DFT results

compound; space group; case; method; remark; result
SrZr₂Pt₂; No. 139; neutral V(Pt) center, 25-atom cell, from the pure elements; HSE06 hybrid DFT; doubtful: it includes the strain energy of another functional's geometry; formation energy 5.03 eV
WMoSSe3; P21/m; sheet, 2 layers; rev-vdW-DF2; -; electron effective mass 0.81 mₑ
Cd4Zn4S7Se; P3m1; Cu substituting for Zn (site 3 of 4), 1 in 12; r2SCAN+rVV10; doubtful: it includes the strain energy of another functional's geometry; substitution energy E_sub 2.04 eV
Ca₂LaSbO₆(001); No. 14; 16.5 Å film; HSE06 hybrid DFT; doubtful: the cells may differ in a second way, such as a distortion that only some of them made, so their differences needn't come from the stated change; surface energy per unit area 1.29 J m⁻²
YScCu; No. 157; neutral V(Y) center, 27-atom cell; r2SCAN meta-GGA; -; electronic density of states near the Fermi level (within about 0.4 eV) 0.852 states/eV per atom
SnSeTe; -; In(Sn) center in a sheet, 1 in 8; DFT-LDA; doubtful: it includes the strain energy of another functional's geometry; substitution energy E_sub -0.14 eV
Ir2Ni5Pt7Ag2; I-42m; -; HSE03; doubtful; "electronic density of states near the Fermi level (within about 0.4 eV) 0.497 states/eV per atom; highest spin moment of any atom 1.135 μB"
Hf₂SnSe₆; -; Pb(Sn) center in a sheet, 1 in 4; GGA-PBEsol; -; substitution energy E_sub 0.91 eV